Simulation summary

interstitial oxygen close to the interface between SiO$_{2}$ and GaN(1$\bar{1}$00), 0.5 Å into the amorphous SiO2 from interface 1, bonded to 2 Si at charge 0, bonded to 2 Si at charge -2, Fermi level at the VBM of GaN, against O2 molecules by HSE06 (remark: one site in one model; the defect moves or rebonds away from this site; not converged with the cell's size; not checked against measurements) => formation energy (q = -2) 4.47 eV
GaMe3 adsorbed on bare tetragonal SrTiO3(001), SrO-ended, non-dissociative adsorption, θ = 0.83 nm⁻² by r2SCAN+rVV10 (remark: the real surface's reconstruction is left out) => surface deformation energy 0.23 eV, adsorbate contribution to the deformation energy 0.66 eV, interaction term of the adsorption energy, with adsorbate and surface in their deformed geometries -3.25 eV, non-local van der Waals contribution to the adsorption energy -0.39 eV
amorphous InGaZnO4 of low density (5.24 g/cm³), Ga atom (bonded to 4 O; 2.89 Å from the defect) at interstitial H (charge +1; as a hydroxyl; nearest metals Zn at 2.4 Å, Zn at 2.4 Å, Zn at 2.7 Å, In at 2.8 Å and Ga at 2.9 Å) by HSE06 on r2SCAN geometries (remark: such values missed their lab check; a learned potential made the glass; includes a lasting rearrangement of the glass) => C_Q(⁷¹Ga) 18.3 MHz
aqueous-phase dissociation according to [Ba(C$_{4}$H$_{5}$O$_{6}$)(H$_{2}$O)$_{8}$]⁺ ⇄ H⁺ + [Ba(C$_{4}$H$_{4}$O$_{6}$)(H$_{2}$O)$_{6}$] + 2 H$_{2}$O, ligand, in any protonation state: L-tartrate by PBE0-D3(BJ)/SMD//B3LYP-D4 with no outer waters and a literature proton hydration energy (remark: the same calculation in ωB97M-V/SMD missed its lab check; the method's mean absolute error on like measurements is 4.1 log units) => acid ionization constant (pK_a) at 25 °C 3.4
copper dialuminide (CuAl$_{2}$) (space group I4/mcm), vacancy–N defect pair ($\mathrm{V_{Al}}$–$\mathrm{N_{i}}$) by RPBE + defect scattering theory (remark: not checked against measurements) => orientationally averaged specific residual resistivity (dilute limit) 14.5 μΩ cm per at.%
interstitial hydrogen near the GeO$_{2}$/Ge(110) heterointerface, 2.4 Å deep in the Ge from interface 2, bonds to 2 Ge at charge +1 vs. 1 Ge at charge -1 by r2SCAN (remark: one site in one model; a metastable level in HSE06; the same calculation in HSE06 missed its lab check) => thermodynamic transition level ε(0/-1) relative to the Ge valence band maximum 0.03 eV
Zn4SeS3 (space group P-43m), Mn on Zn's site, an ordered alloy, with the pure elements as reservoirs by r2SCAN with HSE06 band edges (remark: not checked against measurements) => formation energy with the Fermi level at midgap -0.26 eV, lowest-formation-energy charge state at midgap 0.00 e
surface reaction N$_{2}$O_ads → N$_{2}$_ads + O_ads on Rh(111) with 9.9 × 10¹⁴ cm⁻² of preadsorbed O, A = 1.01 nm² by harmonic transition-state theory on r2SCAN+rVV10//rev-vdW-DF2 (remark: the same calculation in rev-vdW-DF2 missed its lab check on clean surfaces' barriers; the layer rearranges into a higher form than its reference, and a lower one may exist; the barrier may be far too high, as the path may not begin at the reactant's lowest pose; the search may have missed a lower arrangement of the layer; the slab's lower magnetic state isn't used) => base-10 logarithm of the per-site reverse rate constant in s⁻¹ at 300 °C and unit coverages -12.0